Relaxed structures from a DFT study of Ir on Ru's site at the coherent twin boundary on (111) in Ru (Fm-3m)

They can include metastable forms and reference structures, such as a clean host or a free molecule. Learned potentials proposed many of the starting structures, and made any amorphous part.

A guest at one site (IrRu191), relaxed in r2SCAN:
192
Lattice="8.0305 -4.6364 0 0 9.2729 0 0 0 34.8831" pbc="T T T"
Ru 4.015 -2.318 0.041
Ru 6.687 -2.31 0.041
Ir 0 0 0.041
Ru 2.687 0 0.041
Ru 5.354 0 0.041
Ru 1.343 2.327 0.041
Ru 4.015 2.318 0.041
Ru 6.687 2.31 0.041
Ru 0 4.636 0.041
Ru 2.677 4.636 0.041
Ru 5.344 4.636 0.041
Ru 1.343 6.946 0.041
Ru 5.351 -3.09 2.234
Ru 1.344 -0.776 2.24
Ru 4.014 -0.772 2.233
Ru 6.692 -0.774 2.233
Ru 2.679 1.547 2.234
Ru 5.355 1.546 2.233
Ru 0 1.552 2.24
Ru 1.338 3.862 2.233
Ru 4.016 3.864 2.233
Ru 6.687 3.861 2.24
Ru 0 6.179 2.234
Ru 2.676 6.183 2.233
Ru 6.692 -3.863 4.398
Ru 2.676 -1.545 4.398
Ru 5.353 -1.545 4.4
Ru 1.339 0.773 4.398
Ru 4.016 0.773 4.4
Ru 6.692 0.772 4.4
Ru 0 3.09 4.398
Ru 2.677 3.092 4.4
Ru 5.354 3.091 4.398
Ru 1.339 5.408 4.4
Ru 4.014 5.409 4.4
Ru 0 7.727 4.398
Ru 4.017 -2.319 6.627
Ru 6.692 -2.318 6.625
Ru 0 0 6.625
Ru 2.677 0 6.625
Ru 5.354 0 6.625
Ru 1.339 2.318 6.625
Ru 4.013 2.317 6.627
Ru 6.692 2.318 6.625
Ru 0 4.639 6.627
Ru 2.677 4.636 6.625
Ru 5.354 4.636 6.625
Ru 1.338 6.955 6.625
Ru 5.354 -3.091 8.762
Ru 1.338 -0.773 8.762
Ru 4.015 -0.773 8.763
Ru 6.692 -0.773 8.763
Ru 0 1.545 8.762
Ru 2.677 1.545 8.762
Ru 5.354 1.545 8.763
Ru 1.338 3.864 8.763
Ru 4.015 3.864 8.763
Ru 6.692 3.864 8.762
Ru 0 6.182 8.762
Ru 2.677 6.182 8.763
Ru 4.015 -2.318 10.9
Ru 6.692 -2.318 10.9
Ru 0 0 10.9
Ru 2.677 0 10.9
Ru 5.354 0 10.9
Ru 1.338 2.318 10.9
Ru 4.015 2.318 10.9
Ru 6.692 2.318 10.9
Ru 0 4.636 10.9
Ru 2.677 4.636 10.9
Ru 5.354 4.636 10.9
Ru 1.339 6.955 10.9
Ru 6.692 -3.864 13.126
Ru 2.677 -1.546 13.126
Ru 5.354 -1.546 13.126
Ru 1.339 0.773 13.126
Ru 4.015 0.773 13.126
Ru 6.692 0.773 13.126
Ru 0 3.091 13.126
Ru 2.677 3.091 13.126
Ru 5.354 3.091 13.126
Ru 1.338 5.409 13.126
Ru 4.016 5.409 13.126
Ru 0 7.727 13.126
Ru 5.354 -3.091 15.291
Ru 1.338 -0.773 15.292
Ru 4.015 -0.773 15.292
Ru 6.692 -0.773 15.292
Ru 0 1.545 15.292
Ru 2.677 1.545 15.291
Ru 5.354 1.545 15.292
Ru 1.338 3.864 15.292
Ru 4.015 3.864 15.292
Ru 6.692 3.864 15.292
Ru 0 6.182 15.291
Ru 2.677 6.182 15.292
Ru 4.015 -2.318 17.482
Ru 6.692 -2.318 17.482
Ru 0 0 17.482
Ru 2.677 0 17.482
Ru 5.354 0 17.482
Ru 1.338 2.318 17.482
Ru 4.015 2.318 17.482
Ru 6.692 2.318 17.482
Ru 0 4.636 17.482
Ru 2.677 4.636 17.482
Ru 5.354 4.636 17.482
Ru 1.338 6.955 17.482
Ru 6.692 -3.864 19.673
Ru 2.677 -1.545 19.673
Ru 5.354 -1.545 19.673
Ru 1.338 0.773 19.673
Ru 4.015 0.773 19.673
Ru 6.692 0.773 19.673
Ru 0 3.091 19.673
Ru 2.677 3.091 19.673
Ru 5.354 3.091 19.673
Ru 1.338 5.409 19.673
Ru 4.015 5.409 19.673
Ru 0 7.728 19.673
Ru 5.354 -3.091 21.839
Ru 1.339 -0.773 21.839
Ru 4.015 -0.773 21.839
Ru 6.692 -0.773 21.839
Ru 0 1.546 21.839
Ru 2.677 1.546 21.839
Ru 5.354 1.546 21.839
Ru 1.338 3.864 21.839
Ru 4.016 3.864 21.839
Ru 6.692 3.864 21.839
Ru 0 6.182 21.839
Ru 2.677 6.182 21.839
Ru 4.015 -2.318 24.065
Ru 6.692 -2.318 24.065
Ru 0 0 24.065
Ru 2.677 0 24.065
Ru 5.354 0 24.065
Ru 1.339 2.318 24.065
Ru 4.015 2.318 24.065
Ru 6.692 2.318 24.065
Ru 0 4.637 24.065
Ru 2.677 4.636 24.065
Ru 5.354 4.637 24.065
Ru 1.338 6.954 24.065
Ru 6.692 -3.864 26.203
Ru 2.677 -1.545 26.203
Ru 5.354 -1.545 26.202
Ru 1.338 0.773 26.203
Ru 4.015 0.773 26.202
Ru 6.692 0.773 26.202
Ru 0 3.091 26.203
Ru 2.677 3.091 26.202
Ru 5.354 3.091 26.203
Ru 1.338 5.409 26.202
Ru 4.015 5.409 26.202
Ru 0 7.728 26.203
Ru 4.013 -2.317 28.337
Ru 6.692 -2.318 28.34
Ru 0 0 28.34
Ru 2.677 0 28.34
Ru 5.354 0 28.34
Ru 1.338 2.318 28.34
Ru 4.017 2.319 28.337
Ru 6.692 2.318 28.34
Ru 0 4.634 28.337
Ru 2.677 4.636 28.34
Ru 5.354 4.636 28.34
Ru 1.339 6.955 28.34
Ru 5.354 -3.091 30.567
Ru 1.339 -0.773 30.567
Ru 4.016 -0.773 30.565
Ru 6.692 -0.772 30.565
Ru 0 1.546 30.567
Ru 2.676 1.545 30.567
Ru 5.353 1.545 30.565
Ru 1.339 3.865 30.565
Ru 4.014 3.864 30.565
Ru 6.692 3.863 30.567
Ru 0 6.183 30.567
Ru 2.677 6.181 30.565
Ru 6.687 -3.861 32.725
Ru 2.679 -1.547 32.731
Ru 5.355 -1.546 32.732
Ru 1.344 0.776 32.725
Ru 4.014 0.772 32.732
Ru 6.692 0.774 32.732
Ru 0 3.093 32.731
Ru 2.676 3.09 32.732
Ru 5.351 3.09 32.731
Ru 1.338 5.411 32.732
Ru 4.016 5.408 32.732
Ru 0 7.721 32.725
